We ran LAK on Sr₃Sn₅ (Cmcm, orthorhombic) (r2SCAN-optimized geometry with lattice parameters b < a < c) and found that its G/A (ballistic) across (111) is 0.236 ×10¹⁵ S/m².
We ran optB88-vdW//rev-vdW-DF2 on the loss of one F atom from adsorbed AlHF to the Al/Ir-terminated IrAl(110) surface, leaving AlH* and F* (remark: the same calculation in rev-vdW-DF2 missed its lab check; a bond is so stretched that an adsorbate may be little more than its pieces) and found that its reaction barrier measured from the adsorbed reactant is 1.50 eV.
When an isolated pair of neutral Li and Br atoms (lowest electronic state found, spin-unrestricted) is calculated with scalar-relativistic r2SCAN, the net number of unpaired electrons at 1 Å is 0.00, the net number of unpaired electrons at 1.1 Å is 0.00, the net number of unpaired electrons at 1.2 Å is 0.00, the net number of unpaired electrons at 1.3 Å is 0.00, the net number of unpaired electrons at 1.4 Å is 0.00 and the net number of unpaired electrons at 1.5 Å is 0.00.
When (cyclopentadienyl)tris(dimethylamido)hafnium adsorbed on a full inhibitor layer of N,N-dimethylaniline (bound by PhNMe2 → C8H10N* + ½ H2; 2.0 per nm²) on clean tungsten (110) surface (1.48 nm² periodic slab model) is calculated with transition-state theory on rev-vdW-DF2//r2SCAN+rVV10 (remark: not checked against measurements; with estimated vibrations), the molecular desorption activation energy from the local Arrhenius slope at 250 °C is 0.70 eV, the log10[k_des,mol (s⁻¹)] at 150 °C is 10.7 and the log10[k_des,mol (s⁻¹)] at 250 °C is 12.4.
We ran vdW-DF2 on NH₂ on the bare copper (100) surface (intact molecule, surface coverage 0.99 nm^-2) (remark: the same calculation in r2SCAN+rVV10 missed its lab check) and found that its adsorption energy, negative when adsorption is favourable is -2.41 eV.
When rutile-phase TiO₂ containing 4 Al and 4 Ta in place of Ti atoms per 8 formula units (lowest-energy arrangement identified, zero stress, space group P4̄21m) is calculated with r2SCAN+rVV10 (remark: not checked against measurements), the effective coordination number (ECN) of tantalum is 5.8, the max. Ta displacement from ideal site is 0.12 Å and the max. O displacement from ideal site is 0.06 Å.
When substitutional Mg at the Ta site 1.3 Å below the Al-terminated Al₃Ta(110) surface is calculated with r2SCAN+rVV10 on rescaled rev-vdW-DF2 geometries (remark: the same calculation in rev-vdW-DF2 missed its lab check on pure metals), the substitutional energy of Mg at the Ta site (μ_Mg and μ_Ta from the pure solids) is 1.45 eV and the segregation energy relative to the equivalent site 4.0 Å below the surface (negative if this site is favored) is -0.48 eV.
When an unsupported (111) nanosheet comprising 5 cationic layers of orthorhombic Pca21-Hf₀.₅Zr₀.₅O₂ (c-axis polarization, plane-by-plane Hf/Zr alternation, top and bottom each with 2 NH in place of O per 45 Å² cell) is calculated with r2SCAN+rVV10 (remark: not checked against measurements), the average cation Bader charge in cation layer 1 (counted from the positive polar surface) is 2.60 e, the average cation Bader charge in cation layer 2 (counted from the positive polar surface) is 2.67 e, the average cation Bader charge in cation layer 3 (counted from the positive polar surface) is 2.67 e, the average cation Bader charge in cation layer 4 (counted from the positive polar surface) is 2.64 e and the average cation Bader charge in cation layer 5 (counted from the positive polar surface) is 2.62 e.